Computed values

rock-salt HfC (Fm-3m), -3% uniaxial strain along [001]
functional: optB88-vdW
density of states within about 0.2 eV of the Fermi energy: 0.136 states/eV per atom
energy relative to the unstrained structure: 18.90 meV atom⁻¹
uniaxial tensile stress (negative in compression): -16.66 GPa

ilmenite-type nickel titanate, uniaxial strain ε = -2.4% along [1-100]
functional: GGA-PBE
mean transverse normal strain: 0.819 %